Simulation summary

CaLu2Po4 (P2/m) by r2SCAN+rVV10 -> volume 35 Å³ per atom